Calculated properties

The W-vacancy pair (W(Hf)–Vac(O)) in monoclinic hafnium dioxide (charge +2, spin 1, on the O site with 3 Hf at a mean 2.08 Å, about C1 symmetry, nucleus: Hf with 7 O at 2.04 to 2.23 Å, 3.37 Å from the atom with the most spin) was studied in hybrid DFT (HSE06) (remark: hardly checked against measurements for such a metal; the isotropic part lacks core polarization), where its ¹⁷⁷Hf principal hyperfine coupling constant (smallest in magnitude) equals 12.7 MHz, its principal component of A(¹⁷⁷Hf) with the second-largest magnitude equals 13.2 MHz and its ¹⁷⁷Hf HFC principal value Aii (greatest in magnitude) equals 14.3 MHz.